Task: estimate the RPBE result for Ag2PbSiS4 in Aem2 (remark: doubtful: the gap is so narrow that the bands may be inverted).
Answer: hole mass (harmonic mean over directions) 0.769 m_e

Task: estimate the LDA (VWN) result for ordered Sn0.5Ge0.5S2 in P2/m (remark: doubtful).
Answer: hole mass (harmonic mean over directions) 0.762 m_e

Q: What does DFT-PBEsol give for HfWN2O2 in C2/m (remark: doubtful: the differences between the cells may be largely numerical noise or rounding)?
A: The hole mass (harmonic mean over directions) is 1.711 m_e.

Task: estimate the DFT (r2SCAN) result for a sheet of 2H-WSSe in P6_3mc (number of layers: 2).
Answer: hole mass (harmonic mean over directions) 1.175 m_e

Task: estimate the WC result for a sheet of CdMnBr4 (remark: doubtful).
Answer: hole mass (harmonic mean over directions) 0.950 m_e

Task: estimate the DFT-PBE result for SnSi2GeO8 in Pm.
Answer: hole mass (harmonic mean over directions) 1.465 m_e, shear modulus (Hill average) 134.1 GPa, Young's modulus (Hill average) 335.4 GPa, highest zone-centre vibration of the computed cell 848.8 cm⁻¹ and energy of mixing from SnSi3O8 and SnGe3O8 in the P2/m structure 12.65 meV/atom

Q: What does PBE+D3(BJ) give for a sheet of 2H-tin disulfide in P-3m1 (number of layers: 2)?
A: The hole mass (harmonic mean over directions) is 0.438 m_e.

Q: What does SCAN give for NaNCO in Cm?
A: The hole mass (harmonic mean over directions) is 2.566 m_e.

Task: estimate the DFT-PBEsol result for HfZrTiGeO8 in I-4.
Answer: hole mass (harmonic mean over directions) 1.998 m_e

Q: What does PBE+U give for ordered ZnTe0.75Se0.25 in P-43m?
A: The hole mass (harmonic mean over directions) is 0.189 m_e, the shear modulus (Hill average) is 22.89 GPa, the Young's modulus (Hill average) is 58.80 GPa, the highest zone-centre vibration of the computed cell is 180.0 cm⁻¹ and the energy of mixing from ZnSe and ZnTe in the F-43m structure is 15.80 meV/atom.

Task: estimate the GLLB-SC result for HgZnSnSe2S2 in C2.
Answer: hole mass (harmonic mean over directions) 0.352 m_e

Task: estimate the PBEsol+D3 result for MgZn2CdO4 in Pm.
Answer: hole mass (harmonic mean over directions) 0.544 m_e

Q: What does rev-vdW-DF2 give for ordered In0.75Al0.25Se in P3m1?
A: The hole mass (harmonic mean over directions) is 0.186 m_e.

Q: What does DFT-PBE give for Li4BaN2 in I41/amd?
A: The hole mass (harmonic mean over directions) is 1.986 m_e.

Task: estimate the r²SCAN+D3(BJ) result for a sheet of In4TeSeS2 in Pm (number of layers: 2).
Answer: hole mass (harmonic mean over directions) 0.288 m_e

Q: What does SCAN give for SnPtS4 in Imma?
A: The hole mass (harmonic mean over directions) is 0.634 m_e.

Q: What does vdW-DF-cx give for ordered SnS1.4Se0.6 in Cm?
A: The hole mass (harmonic mean over directions) is 0.543 m_e.

Task: estimate the DFT-PBE result for Pb2SnGeCl8 in Pm.
Answer: hole mass (harmonic mean over directions) 2.405 m_e and highest zone-centre vibration of the computed cell 273.1 cm⁻¹

Task: estimate the DFT-PBEsol result for SiC2O6 in C222 (remark: doubtful).
Answer: hole mass (harmonic mean over directions) 2.366 m_e

Task: estimate the DFT (LDA) result for ZrAsBr in P3m1 (remark: doubtful).
Answer: hole mass (harmonic mean over directions) 1.091 m_e

Q: What does DFT (LDA) give for a sheet of TlF-I in P4/nmm (4 layers) (remark: doubtful)?
A: The hole mass (harmonic mean over directions) is 1.120 m_e.

Task: estimate the DFT-PBEsol result for Hg2CdTe3 in C2.
Answer: hole mass (harmonic mean over directions) 0.491 m_e

Task: estimate the DFT (r2SCAN) result for a sheet of Hf2TiSnS8 in Cm (number of layers: 2).
Answer: hole mass (harmonic mean over directions) 0.434 m_e

Q: What does AM05 give for MgZnSiGeO6 in R3?
A: The hole mass (harmonic mean over directions) is 2.857 m_e.

Task: estimate the DFT (r2SCAN) result for rorisite (CaFCl) in P4/nmm (remark: doubtful).
Answer: hole mass (harmonic mean over directions) 5.534 m_e

Q: What does DFT-PBEsol give for Cu3AgCl4 in P-43m?
A: The hole mass (harmonic mean over directions) is 0.650 m_e and the energy of mixing from CuCl and AgCl in the F-43m structure is 8.365 meV/atom.

Task: estimate the DFT-PBEsol result for TiSnSe4O12 in P-1.
Answer: hole mass (harmonic mean over directions) 2.324 m_e and energy of mixing from TiSe2O6 and SnSe2O6 in the P21/c structure -0.852 meV/atom

Q: What does r²SCAN+rVV10 give for ordered W0.5Mo0.5S2 in Pmmn?
A: The hole mass (harmonic mean over directions) is 0.695 m_e.

Task: estimate the optB88-vdW result for a sheet of WMoSe3Te in Pmn21 (1 layer).
Answer: hole mass (harmonic mean over directions) 0.585 m_e

Q: What does DFT-PBEsol give for Sr2HfZrO6 in I4/m (remark: doubtful)?
A: The hole mass (harmonic mean over directions) is 2.304 m_e.

Q: What does PBE+D3(BJ) give for Ti2Sn3S10 in C2/m?
A: The hole mass (harmonic mean over directions) is 0.599 m_e.

Task: estimate the r²SCAN+D3(BJ) result for a sheet of HfPtS4 in P2/m (number of layers: 2) (remark: doubtful: the cells may differ in a second way, such as a distortion that only some of them made, so their differences needn't come from the stated change).
Answer: hole mass (harmonic mean over directions) 0.625 m_e